Compound	System	Functional	Remark	Result
reaction Al(CH3CH(CH2)CH3)2(iPr-amd)* → Al(CH3CH(CH2)CH3)(iPr-amd)* + CH3CH(CH2)CH3* on Al/Cu-terminated θ-CuAl2(101)	iPr-amd: N,N'-diisopropylacetamidinate	RPBE//rev-vdW-DF2	the reactant is unbound in this method, so this means little	activation energy from the adsorbed reactant 0.47 eV
reaction SiH2Cl2* → SiH2Cl* + Cl* on Si-terminated NiSi2(111) precovered with 5.2 CH2CHCH2 per nm²	supercell area of 1.15 nm²	rev-vdW-DF2	this method missed its lab check on clean surfaces' barriers; the surface itself rearranges; the layer has a lower arrangement that the search missed; the layer rearranges into a higher form than its reference, and a lower one may exist; the search may have missed a lower arrangement of the layer; the barrier may be too low, as DFT didn't follow the whole path	activation energy from the adsorbed reactant 1.64 eV; activation energy of the reverse reaction from the separately adsorbed products 2.10 eV
reaction Rh(Me-amd)(CO)2* → Rh(Me-amd)(CO)* + CO* on Rh(111) precovered with 7.6 CO per nm²	1.57 nm² cell, Me-amd: N,N'-dimethylacetamidinate	r²SCAN+rVV10//rev-vdW-DF2	the same calculation in rev-vdW-DF2 missed its lab check on clean surfaces' barriers; the slab's lower magnetic state isn't used	activation energy from the adsorbed reactant 0.22 eV; transition-state energy relative to that on the clean surface, both referenced to the gas phase 0.65 eV
(CH3)2NNH2* → CH3N(CH2)NH2* + H* on Mo(110) already carrying 4.5 × 10¹⁴ N(CH3)2/cm²	supercell area of 1.12 nm²	r²SCAN+rVV10//rev-vdW-DF2	the same calculation in rev-vdW-DF2 missed its lab check on clean surfaces' barriers; the layer rearranges into a higher form than its reference, and a lower one may exist; the barrier may be too high, as the path starts above the reactants' lowest state	activation energy from the adsorbed reactant 0.84 eV
bond scission in adsorbed CH3N(CH3)CH2C(CH2)O yielding CH3N(CH3)CHC(CH2)O* + H* on the Ni/Si termination of NiSi(010) (Miller indices for b < a < c)	-	optB88-vdW//rev-vdW-DF2	the same calculation in rev-vdW-DF2 missed its lab check	activation energy from the adsorbed reactant 0.70 eV
the reaction Al(N(CH3)2)(Cp)* → Al(N(CH3)2)* + (Cp)* on Al-terminated Ni2Al3(10-11)	-	RPBE//rev-vdW-DF2	-	activation energy from the adsorbed reactant 0.54 eV
RuOF4* → RuF4* + O* on Ru(0001) already carrying 5.9 × 10¹⁴ CH3/cm²	supercell area of 1.02 nm²	r²SCAN+rVV10//rev-vdW-DF2	the same calculation in rev-vdW-DF2 missed its lab check on clean surfaces' barriers	activation energy from the adsorbed reactant 0.11 eV; transition-state energy relative to that on the clean surface, both referenced to the gas phase 0.48 eV
dissociation of adsorbed SiH4 into SiH3* and H* on Si-terminated CoSi2(111) bearing 1.3 ⁱPr-amd per nm²	1.49 nm² cell, iPr-amd: N,N'-diisopropylacetamidinate	RPBE//rev-vdW-DF2	the reactant is unbound in this method, so this means little	activation energy from the adsorbed reactant 1.30 eV
Ir(acac)(CO)2_ad → Ir(CH3C(O)CC(CH3)O)(CO)2_ad + H_ad on iridium (211) bearing 4.4 preadsorbed Al per nm²	1.82 nm² cell, acac: acetylacetonate	rev-vdW-DF2	this method missed its lab check on clean surfaces' barriers; an adsorbed state may be short-lived; only an estimate, as no saddle converged	activation energy from the adsorbed reactant 0.10 eV
HCN* → CN* + H* on Al-precovered Al/Co-terminated CoAl(110) (14.3 Al/nm²)	supercell area of 0.91 nm²	optB88-vdW//rev-vdW-DF2	the same calculation in rev-vdW-DF2 missed its lab check on clean surfaces' barriers	activation energy from the adsorbed reactant 1.53 eV; activation energy of the reverse reaction from the separately adsorbed products 1.57 eV; saddle-point energy with respect to the gaseous reactant -0.26 eV; transition-state energy relative to that on the clean surface, both referenced to the gas phase 0.91 eV
elementary step CH2C(O)CHCCH* → CH2C(O)CHCC* + H* at the Al/Ru-terminated (110) surface of RuAl	-	optB88-vdW//rev-vdW-DF2	the same calculation in rev-vdW-DF2 missed its lab check	activation energy from the adsorbed reactant 0.59 eV
the reaction NH* → H* + N* on Si-terminated HfSi(210) (axes b < c < a)	-	rev-vdW-DF2	this method missed its lab check	activation energy from the adsorbed reactant 1.64 eV
the reaction C2H4* → CH2CH* + H* on Si/Ti-terminated Ti5Si3(0001)	-	r²SCAN+rVV10//rev-vdW-DF2	the same calculation in rev-vdW-DF2 missed its lab check; run without spin, with rev-vdW-DF2's change with spin added; the program warned about an electronic state	activation energy from the adsorbed reactant 0.79 eV; saddle-point energy with respect to the gaseous reactant -1.33 eV
the reaction Zr(N(CH3)2)3(Cp)* → Zr(cyclo[CCHCHCHCH])(N(CH3)2)3* + H* on Si-terminated ZrSi2(021) (axes c < a < b)	-	RPBE//rev-vdW-DF2	the reactant is unbound in this method, so this means little	activation energy from the adsorbed reactant 1.09 eV
the reaction NiCp(NO)* → Ni(cyclo[CCHCHCHCH])(NO)* + H* on Ni-terminated δ-Ni2Si(100) (axes b < a < c) precovered with 22.9 Ni per nm²	1.05 nm² cell	rev-vdW-DF2	this method missed its lab check on clean surfaces' barriers; the program warned about an electronic state	activation energy from the adsorbed reactant 0.85 eV; saddle-point energy with respect to the gaseous reactant -2.93 eV; transition-state energy relative to that on the clean surface, both referenced to the gas phase -1.07 eV
NH3(ad) → NH2(ad) + H(ad) on Al/Ni-terminated NiAl(110) precovered with NH at 6.4 × 10¹⁴ cm⁻²	supercell area of 0.94 nm²	optB88-vdW//rev-vdW-DF2	the same calculation in rev-vdW-DF2 missed its lab check on clean surfaces' barriers; the surface itself rearranges	activation energy from the adsorbed reactant 1.01 eV